Computed values

amorphous InGaZnO4, O vacancy (charge +1; the missing O was bonded to 2 In and 2 Zn; nearest metals Zn at 1.9 Å, In at 2.1 Å, In at 2.4 Å, Ga at 3.0 Å and Zn at 3.4 Å) by HSE06 (remark: not checked against measurements; a learned potential made the glass; it may ionize in a larger cell) => energy relative to the mean of the two neighbouring charge states (positive if this form is never stable) 0.08 eV
amorphous-phase Ga₂O₃, O vacancy (charge +1; the missing O was bonded to 3 Ga; nearest metals Ga at 1.6 Å, Ga at 1.9 Å, Ga at 2.3 Å, Ga at 3.0 Å and Ga at 3.7 Å) by HSE06 (remark: not checked against measurements; a learned potential made the glass) => energy relative to the mean of the two neighbouring charge states (positive if this form is never stable) 0.27 eV
amorphous Ga-Zn oxide (Ga:Zn = 5:1), O vacancy (charge +1; the missing O was bonded to 3 Ga; nearest metals Ga at 1.6 Å, Ga at 2.7 Å, Ga at 2.8 Å, Ga at 3.1 Å and Ga at 3.4 Å) by HSE06 (remark: not checked against measurements; a learned potential made the glass) => energy relative to the mean of the two neighbouring charge states (positive if this form is never stable) 0.84 eV
non-crystalline In–Ga–Zn oxide with [In]:[Ga]:[Zn] = 1:3:6, O vacancy (charge +1; the missing O was bonded to 1 Ga and 3 Zn; nearest metals Ga at 1.7 Å, Zn at 2.1 Å, Zn at 2.4 Å, Zn at 2.7 Å and Zn at 3.3 Å) by HSE06 (remark: not checked against measurements; a learned potential made the glass) => energy relative to the mean of the two neighbouring charge states (positive if this form is never stable) 0.53 eV
amorphous Ga-Zn oxide (Ga:Zn = 1:2), O vacancy holding one H (charge 0; as H on metal; the missing O was bonded to 2 Ga and 1 Zn; nearest metals Zn at 1.6 Å, Ga at 1.8 Å, Zn at 3.0 Å, Ga at 3.0 Å and Zn at 3.4 Å) by HSE06 (remark: not checked against measurements; a learned potential made the glass) => energy relative to the mean of the two neighbouring charge states (positive if this form is never stable) 1.09 eV
Ga-Zn-O in the amorphous phase (Ga:Zn at. ratio 1:5), O vacancy (charge +1; the missing O was bonded to 1 Ga and 2 Zn; nearest metals Ga at 1.8 Å, Zn at 1.9 Å, Zn at 2.0 Å, Zn at 3.2 Å and Ga at 3.2 Å) by HSE06 (remark: not checked against measurements; a learned potential made the glass) => energy relative to the mean of the two neighbouring charge states (positive if this form is never stable) 0.36 eV
amorphous In-Ga-Zn oxide (In:Ga:Zn = 2:1:1), O vacancy (charge +1; the missing O was bonded to 4 In; nearest metals In at 1.9 Å, In at 2.3 Å, In at 2.5 Å, In at 2.7 Å and In at 3.6 Å) by HSE06 (remark: not checked against measurements; a learned potential made the glass) => energy relative to the mean of the two neighbouring charge states (positive if this form is never stable) 0.49 eV
Ga-Zn-O in the amorphous phase (Ga:Zn at. ratio 1:1), O vacancy (charge +1; the missing O was bonded to 1 Ga and 2 Zn; nearest metals Zn at 1.6 Å, Zn at 2.0 Å, Ga at 2.8 Å, Ga at 3.2 Å and Ga at 3.4 Å) by HSE06 (remark: not checked against measurements; a learned potential made the glass) => energy relative to the mean of the two neighbouring charge states (positive if this form is never stable) 0.78 eV